Computed values

triclinic LaIrZn11 (P-1), neutral O interstitial defect, 26-atom cell / PBEsol / average DOS within approximately ±0.4 eV of the Fermi level: 0.354 states/eV per atom
orthorhombic TaW3S4Se4 (Imm2), neutral vacancy on the W sublattice (next to 4 S and 2 Se), 24-atom cell / rVV10 / average DOS within approximately ±0.4 eV of the Fermi level: 0.258 states/eV per atom